Simulation summary

According to DFT (PBE), Na4Zn2SnGeO8 (P-1) has a mean distance from Sn to its 6 nearest neighbours of 2.115 Å.